Computed values

compound & symmetry & system & functional & remark & result \\
\hline
ordered GaP$_{0.6}$As$_{0.4}$ & #8 & under an applied pressure of 1 GPa & r²SCAN & - & volume per atom 20.9 Å³ per atom \\
GeRu$_{2}$Zr & #123 & - & r2SCAN+D3(BJ) & doubtful: the cell and its end members may not have kept one structure & E$_{mix}$ (ref. RuGe and RuZr, both Pm-3m) -125.4 meV atom⁻¹ \\
C$_{2}$Sc$_{3}$ & #167 & - & WC & doubtful: it includes the strain energy of another functional's geometry & relative energy E$_{rel}$ (reference: P-3m1 structure) 19.34 meV atom⁻¹ \\
anti-K2NiF4-type As$_{2}$Ca$_{4}$O & - & - & GGA-PBEsol & - & softest optical mode frequency at q = 0 (negative if unstable) 103.8 cm⁻¹ \\
Ba$_{4}$CuFeO$_{6}$ & #12 & - & r2SCAN+rVV10 & - & magnetic moment per atom 0.25 μ_B/atom \\
Bi$_{2}$PdPt$_{2}$ & #166 & - & GGA-PBEsol & without LO-TO splitting & highest Γ-point phonon frequency 167 cm⁻¹ \\
Au$_{2}$KNaS$_{2}$ & #38 & - & HSE06 & - & computed energy gap 2.84 eV \\
N$_{3}$WY & #161 & under an applied pressure of 5 GPa & GGA-PBEsol & - & volume per atom 11.7 Å³ per atom \\